Q: What does HSE06 give for the Al_Si defect in 4H-silicon carbide (4H polytype, charge 0, spin 1/2, on the hexagonal site of Si, about C1 symmetry, nucleus: C with 4 Si at 1.89 to 1.90 Å, 6.07 Å from the atom with the most spin) (remark: the cell is far too small for this state; sensitive to the k-mesh; rough, as it's sensitive to the k-mesh)?
A: The isotropic HFCC for ¹³C is 3.72 MHz and the dipolar ¹³C hyperfine coupling constant T (A∥ = a_iso + 2T) is 5.53 MHz.